Relaxed structures from a DFT study of Fe on Si's site in SiGe (F-43m); an ordered alloy

They can include metastable forms, forms that only their symmetry keeps from distorting, and reference structures, such as a clean host or a free molecule. Many lattices were held, and may come from another functional. Learned potentials proposed many of the starting structures, and made any amorphous part.

A supercell with the defect (1 Fe, 108 Ge and 107 Si atoms, net moment 4 μB), relaxed in HSE06:
216
Lattice="-0.0001 0 -16.6403 16.6402 0 0.0001 0 -16.6402 0" pbc="T T T"
Ge 2.775 -8.319 -16.639
Ge 8.322 -8.329 -16.639
Ge 13.87 -8.319 -16.638
Ge 5.565 -5.562 -16.638
Ge 0.016 -5.539 -16.63
Ge 11.09 -5.548 -16.638
Ge 2.781 -2.797 -16.633
Ge 13.857 -2.764 -16.625
Ge 16.576 -0.012 -16.638
Si 1.371 -15.277 -15.267
Si 6.926 -15.261 -15.259
Si 12.477 -15.252 -15.251
Si 4.151 -12.495 -15.263
Si 9.704 -12.48 -15.254
Si 15.253 -12.483 -15.255
Si 1.386 -9.708 -15.255
Si 6.93 -9.712 -15.254
Si 12.481 -9.707 -15.253
Si 4.162 -6.933 -15.251
Si 9.706 -6.938 -15.251
Si 15.257 -6.929 -15.254
Si 9.705 -1.387 -15.253
Si 1.412 -4.166 -15.236
Si 6.937 -4.164 -15.25
Si 12.475 -4.162 -15.249
Si 4.168 -1.413 -15.245
Si 15.229 -1.376 -15.224
Ge 5.541 -13.874 -13.873
Ge 11.089 -13.866 -13.867
Ge 16.638 -13.878 -13.872
Ge 2.771 -11.102 -13.874
Ge 8.317 -11.096 -13.868
Ge 13.868 -11.095 -13.868
Ge 0.002 -8.32 -13.868
Ge 5.545 -8.324 -13.868
Ge 11.095 -8.322 -13.866
Ge 8.322 -5.55 -13.865
Ge 13.869 -5.546 -13.866
Ge 0.002 -2.775 -13.872
Ge 5.561 -2.78 -13.852
Ge 11.089 -2.774 -13.864
Ge 2.77 -0.016 -13.882
Ge 8.316 -0.002 -13.868
Ge 2.775 -5.562 -13.849
Ge 13.843 0.002 -13.843
Si 4.154 -15.261 -12.488
Si 9.703 -15.253 -12.482
Si 15.25 -15.254 -12.477
Si 1.385 -12.483 -12.483
Si 6.93 -12.483 -12.483
Si 12.479 -12.479 -12.481
Si 4.159 -9.712 -12.484
Si 9.706 -9.708 -12.48
Si 15.254 -9.705 -12.482
Si 1.388 -6.944 -12.471
Si 6.933 -6.937 -12.481
Si 12.482 -6.933 -12.479
Si 4.164 -4.164 -12.476
Si 9.707 -4.163 -12.478
Si 15.256 -4.159 -12.481
Si 1.385 -1.389 -12.481
Si 6.942 -1.388 -12.472
Si 12.465 -1.388 -12.466
Ge 11.083 -16.638 -11.089
Ge 2.772 -13.87 -11.098
Ge 8.317 -13.867 -11.096
Ge 13.864 -13.863 -11.093
Ge 5.545 -11.096 -11.096
Ge 11.092 -11.093 -11.094
Ge 16.638 -11.092 -11.096
Ge 2.775 -8.33 -11.092
Ge 8.32 -8.322 -11.094
Ge 13.868 -8.319 -11.093
Ge 5.549 -5.551 -11.092
Ge 0.001 -5.548 -11.095
Ge 11.095 -5.548 -11.092
Ge 2.775 -2.775 -11.095
Ge 8.324 -2.777 -11.09
Ge 13.866 -2.774 -11.094
Ge 0 -0.001 -11.095
Ge 5.545 -0.002 -11.097
Si 1.386 -15.253 -9.708
Si 6.932 -15.253 -9.71
Si 12.477 -15.251 -9.709
Si 4.159 -12.48 -9.71
Si 9.706 -12.48 -9.707
Si 15.252 -12.476 -9.707
Si 1.388 -9.706 -9.706
Si 6.933 -9.708 -9.707
Si 12.481 -9.705 -9.706
Si 4.162 -6.938 -9.708
Si 9.708 -6.933 -9.705
Si 15.255 -6.932 -9.705
Si 1.388 -4.161 -9.708
Si 6.936 -4.163 -9.707
Si 12.482 -4.159 -9.705
Si 4.16 -1.388 -9.708
Si 9.707 -1.387 -9.706
Si 15.252 -1.386 -9.708
Ge 8.325 -16.638 -8.33
Ge 13.864 -16.637 -8.326
Ge -0.001 -13.862 -8.325
Ge 5.546 -13.866 -8.324
Ge 11.093 -13.864 -8.32
Ge 2.774 -11.089 -8.326
Ge 8.32 -11.093 -8.321
Ge 13.867 -11.09 -8.318
Ge -0.001 -8.318 -8.318
Ge 5.548 -8.322 -8.318
Ge 11.095 -8.319 -8.319
Ge 2.776 -5.548 -8.325
Ge 8.322 -5.548 -8.318
Ge 13.869 -5.546 -8.318
Ge 0.002 -2.771 -8.324
Ge 5.55 -2.774 -8.325
Ge 11.091 -2.775 -8.323
Ge 2.775 0.002 -8.323
Si 4.162 -15.252 -6.936
Si 9.705 -15.251 -6.936
Si 15.25 -15.247 -6.941
Si 1.385 -12.47 -6.945
Si 6.932 -12.479 -6.934
Si 12.48 -12.477 -6.933
Si 4.16 -9.707 -6.932
Si 9.708 -9.705 -6.932
Si 15.256 -9.704 -6.929
Si 1.393 -6.93 -6.931
Si 6.934 -6.933 -6.932
Si 12.484 -6.931 -6.93
Si 4.165 -4.163 -6.939
Si 9.709 -4.159 -6.931
Si 15.258 -4.153 -6.931
Si 1.388 -1.384 -6.936
Si 6.947 -1.389 -6.948
Si 12.471 -1.378 -6.942
Ge 0.001 -16.626 -5.561
Ge 2.772 -13.851 -5.568
Ge 2.788 -2.766 -5.559
Ge 13.851 -2.771 -5.562
Ge 5.57 0.001 -5.571
Ge 11.088 -16.637 -5.549
Ge 8.32 -13.864 -5.549
Ge 13.866 -13.865 -5.547
Ge 0 -11.095 -5.545
Ge 5.546 -11.095 -5.545
Ge 11.095 -11.09 -5.546
Ge 2.775 -8.319 -5.544
Ge 8.32 -8.32 -5.546
Ge 13.871 -8.313 -5.543
Ge 0.004 -5.538 -5.543
Ge 5.547 -5.546 -5.545
Ge 11.095 -5.546 -5.545
Ge 8.32 -2.775 -5.547
Si 6.936 -15.254 -4.163
Si 1.397 -15.24 -4.18
Si 12.473 -15.248 -4.164
Si 4.158 -12.483 -4.16
Si 9.706 -12.477 -4.161
Si 15.256 -12.484 -4.157
Si 1.387 -9.707 -4.159
Si 6.932 -9.706 -4.159
Si 12.485 -9.704 -4.157
Si 4.16 -6.93 -4.156
Si 9.708 -6.932 -4.158
Si 15.263 -6.924 -4.151
Si 6.933 -4.159 -4.157
Si 12.483 -4.153 -4.155
Si 1.409 -4.143 -4.151
Si 4.189 -1.378 -4.185
Si 9.706 -1.386 -4.161
Si 15.236 -1.363 -4.178
Ge 13.853 -16.625 -2.771
Ge -0.001 -13.881 -2.773
Ge 5.539 -13.88 -2.775
Ge 11.089 -13.863 -2.774
Ge 2.772 -11.096 -2.772
Ge 8.318 -11.093 -2.775
Ge 13.869 -11.095 -2.773
Ge 0.005 -8.32 -2.769
Ge 5.546 -8.32 -2.771
Ge 11.096 -8.318 -2.774
Ge 2.784 -5.539 -2.758
Ge 8.319 -5.549 -2.772
Ge 13.873 -5.535 -2.769
Ge 5.542 -2.776 -2.771
Ge 11.09 -2.771 -2.771
Ge 16.599 -2.773 -2.819
Ge 2.773 -0.014 -2.84
Ge 8.318 -0.001 -2.773
Si 4.144 -15.28 -1.401
Si 9.706 -15.253 -1.387
Si 15.234 -15.24 -1.374
Si 1.383 -12.486 -1.39
Si 6.93 -12.484 -1.388
Si 12.469 -12.469 -1.388
Si 4.158 -9.708 -1.387
Si 9.707 -9.706 -1.385
Si 15.255 -9.707 -1.386
Si 1.39 -6.929 -1.384
Si 6.943 -6.944 -1.385
Si 12.484 -6.929 -1.38
Si 4.177 -4.166 -1.362
Si 9.705 -4.161 -1.385
Si 15.266 -4.14 -1.365
Fe 1.396 -1.374 -1.378
Si 6.932 -1.39 -1.388
Si 12.478 -1.384 -1.386
Ge 2.76 -13.892 -0.012
Ge 8.315 -13.87 -0.001
Ge 13.846 -13.851 -0.001
Ge 0.001 -11.096 -0.001
Ge 5.54 -11.102 -0.002
Ge 11.088 -11.089 0.001
Ge 8.318 -2.775 0.002
Ge 5.532 -0.017 -0.003
Ge 11.091 0.002 0.001

A supercell with the defect (1 Fe, 108 Ge and 107 Si atoms, net moment 2 μB), relaxed in HSE06:
216
Lattice="-0.0001 0 -16.6403 16.6402 0 0.0001 0 -16.6402 0" pbc="T T T"
Ge 8.319 -13.869 -16.638
Ge 11.086 -11.082 -16.638
Ge 2.776 -8.319 -16.638
Ge 8.333 -8.336 -16.635
Ge 5.585 -5.582 -16.632
Ge 8.321 -2.776 -16.637
Ge 5.545 -0.018 -16.63
Si 1.385 -15.276 -15.282
Si 6.933 -15.258 -15.254
Si 12.477 -15.252 -15.255
Si 4.159 -12.481 -15.253
Si 9.707 -12.48 -15.253
Si 15.253 -12.48 -15.258
Si 1.388 -9.706 -15.254
Si 6.935 -9.711 -15.251
Si 12.484 -9.705 -15.254
Si 9.711 -6.938 -15.25
Si 15.263 -6.926 -15.257
Si 1.425 -4.161 -15.26
Si 12.478 -4.161 -15.252
Si 9.706 -1.388 -15.252
Si 15.257 -1.38 -15.272
Si 4.169 -6.941 -15.249
Si 6.945 -4.17 -15.245
Si 4.187 -1.427 -15.24
Ge 0.001 -13.879 -13.883
Ge 5.545 -13.872 -13.869
Ge 11.091 -13.867 -13.865
Ge 2.774 -11.094 -13.867
Ge 8.319 -11.096 -13.865
Ge 13.869 -11.092 -13.866
Ge 0.003 -8.317 -13.868
Ge 5.55 -8.328 -13.861
Ge 11.099 -8.321 -13.865
Ge 2.781 -5.562 -13.856
Ge 8.331 -5.553 -13.859
Ge 13.873 -5.543 -13.87
Ge 0.019 -2.771 -13.894
Ge 11.092 -2.775 -13.865
Ge 2.777 -0.022 -13.893
Ge 8.32 -0.002 -13.864
Ge 13.866 -0.001 -13.872
Ge 5.574 -2.781 -13.846
Si 4.153 -15.265 -12.495
Si 9.706 -15.254 -12.479
Si 15.257 -15.258 -12.487
Si 1.388 -12.485 -12.486
Si 6.932 -12.484 -12.48
Si 12.482 -12.481 -12.482
Si 4.161 -9.711 -12.476
Si 9.708 -9.708 -12.48
Si 15.256 -9.704 -12.481
Si 1.39 -6.942 -12.473
Si 6.935 -6.936 -12.477
Si 12.485 -6.932 -12.48
Si 4.166 -4.165 -12.478
Si 9.711 -4.163 -12.474
Si 15.266 -4.152 -12.496
Si 1.389 -1.389 -12.489
Si 6.949 -1.391 -12.465
Si 12.48 -1.388 -12.481
Ge 11.094 -16.639 -11.094
Ge 2.773 -13.875 -11.102
Ge 8.317 -13.869 -11.092
Ge 13.869 -13.867 -11.099
Ge -0.001 -11.095 -11.096
Ge 5.547 -11.099 -11.091
Ge 11.094 -11.094 -11.095
Ge 2.777 -8.326 -11.087
Ge 8.322 -8.322 -11.092
Ge 13.869 -8.318 -11.093
Ge 0.004 -5.542 -11.101
Ge 5.548 -5.55 -11.09
Ge 11.101 -5.547 -11.091
Ge 2.775 -2.775 -11.099
Ge 8.329 -2.778 -11.08
Ge 13.877 -2.773 -11.103
Ge 0.004 -0.004 -11.099
Ge 5.543 -0.004 -11.1
Si 1.386 -15.255 -9.709
Si 6.926 -15.256 -9.709
Si 12.481 -15.253 -9.71
Si 4.157 -12.486 -9.708
Si 9.706 -12.481 -9.708
Si 15.253 -12.48 -9.71
Si 1.387 -9.708 -9.705
Si 6.933 -9.709 -9.706
Si 12.481 -9.706 -9.708
Si 4.161 -6.935 -9.703
Si 9.709 -6.934 -9.706
Si 15.257 -6.928 -9.71
Si 1.388 -4.159 -9.709
Si 6.934 -4.163 -9.703
Si 12.488 -4.158 -9.709
Si 4.158 -1.388 -9.708
Si 9.708 -1.387 -9.704
Si 15.255 -1.386 -9.709
Ge -0.002 -13.866 -8.325
Ge 5.543 -13.871 -8.318
Ge 11.092 -13.866 -8.323
Ge 2.775 -11.095 -8.322
Ge 8.319 -11.095 -8.32
Ge 13.867 -11.092 -8.322
Ge 0 -8.313 -8.32
Ge 5.547 -8.322 -8.318
Ge 11.095 -8.319 -8.32
Ge 2.774 -5.544 -8.319
Ge 8.321 -5.549 -8.318
Ge 13.872 -5.544 -8.319
Ge 0.002 -2.772 -8.322
Ge 5.544 -2.774 -8.319
Ge 11.093 -2.775 -8.327
Ge 2.771 -0.002 -8.321
Ge 8.314 0.001 -8.322
Ge 13.866 0.001 -8.325
Si 4.154 -15.259 -6.927
Si 9.7 -15.252 -6.938
Si 15.25 -15.25 -6.938
Si 1.38 -12.476 -6.938
Si 6.929 -12.482 -6.933
Si 12.479 -12.478 -6.936
Si 4.159 -9.708 -6.933
Si 9.706 -9.706 -6.933
Si 15.253 -9.702 -6.937
Si 1.39 -6.927 -6.928
Si 6.933 -6.934 -6.931
Si 12.483 -6.931 -6.934
Si 4.159 -4.159 -6.93
Si 9.708 -4.16 -6.935
Si 15.257 -4.154 -6.928
Si 1.385 -1.385 -6.93
Si 6.931 -1.391 -6.932
Si 12.468 -1.381 -6.946
Ge 11.083 -16.638 -5.555
Ge 16.63 -16.636 -5.552
Ge 2.769 -13.858 -5.552
Ge -0.001 -11.086 -5.551
Ge 13.843 -2.77 -5.565
Ge 8.317 -13.866 -5.549
Ge 13.864 -13.864 -5.55
Ge 5.545 -11.096 -5.547
Ge 11.092 -11.092 -5.549
Ge 2.775 -8.318 -5.545
Ge 8.318 -8.321 -5.546
Ge 13.868 -8.316 -5.549
Ge 0.003 -5.534 -5.531
Ge 5.545 -5.545 -5.544
Ge 11.093 -5.548 -5.549
Ge 2.772 -2.77 -5.541
Ge 8.32 -2.776 -5.547
Ge 5.545 -0.003 -5.539
Si 6.933 -15.256 -4.157
Si 1.37 -15.247 -4.159
Si 12.465 -15.246 -4.169
Si 4.156 -12.483 -4.157
Si 9.701 -12.477 -4.163
Si 15.248 -12.469 -4.167
Si 1.386 -9.705 -4.161
Si 6.93 -9.707 -4.16
Si 12.48 -9.702 -4.162
Si 4.158 -6.93 -4.156
Si 9.707 -6.933 -4.161
Si 15.256 -6.931 -4.156
Si 6.934 -4.161 -4.158
Si 12.479 -4.158 -4.16
Si 9.705 -1.386 -4.162
Si 15.222 -1.377 -4.179
Si 1.395 -4.139 -4.13
Si 4.157 -1.395 -4.14
Ge 2.772 -16.615 -2.788
Ge 13.844 -16.627 -2.782
Ge 5.55 -13.866 -2.774
Ge 11.083 -13.861 -2.777
Ge 16.625 -13.852 -2.777
Ge 2.772 -11.092 -2.772
Ge 8.317 -11.092 -2.775
Ge 13.863 -11.086 -2.776
Ge 0.003 -8.319 -2.771
Ge 5.547 -8.319 -2.771
Ge 11.092 -8.32 -2.776
Ge 2.786 -5.538 -2.753
Ge 8.322 -5.549 -2.772
Ge 13.862 -5.549 -2.775
Ge 5.548 -2.789 -2.757
Ge 11.091 -2.772 -2.774
Ge 16.589 -2.746 -2.795
Ge 8.321 -0.002 -2.771
Si 4.163 -15.261 -1.377
Si 9.705 -15.253 -1.387
Si 15.201 -15.207 -1.396
Si 1.384 -12.479 -1.389
Si 6.934 -12.479 -1.382
Si 12.459 -12.46 -1.394
Si 4.16 -9.706 -1.386
Si 9.708 -9.709 -1.387
Si 15.254 -9.705 -1.387
Si 6.956 -6.956 -1.384
Si 1.39 -6.931 -1.385
Si 12.478 -6.935 -1.383
Si 4.204 -4.198 -1.351
Si 9.707 -4.161 -1.386
Si 15.252 -4.156 -1.384
Si 6.935 -1.39 -1.385
Si 12.476 -1.384 -1.389
Fe 1.393 -1.411 -1.337
Ge 16.573 -16.593 -0.051
Ge 2.772 -13.867 -0.003
Ge 13.83 -13.833 0
Ge 0.001 -11.091 -0.001
Ge 5.545 -11.094 0.002
Ge 13.872 -8.316 0.001
Ge 0.017 -5.532 0.001
Ge 11.092 -5.548 0.002
Ge 2.834 -2.796 -0.011
Ge 13.859 -2.773 -0.002
Ge 11.09 0 0
